First-principles data

regular Si-Si bond with added O near the interface of nitrided SiO2 on Si(001), 1.2 Å into the Si from interface 1 / HISS (remark: one site in one model; not checked against measurements) / passivation energy E$_{pass}$ vs. molecular O$_{2}$ (E$_{F}$ = E$_{v}$ + E$_{g}$/2 of Si, exothermic if negative): -4.69 eV / passivation reaction energy (negative if exothermic) from H2O, releasing H2 (Fermi level at mid-gap of Si): -1.93 eV